Simulation summary

compound	symmetry	case	method	work function [eV]
monoclinic ZrNb5C6	C2/m	(131) surface	r2SCAN	3.5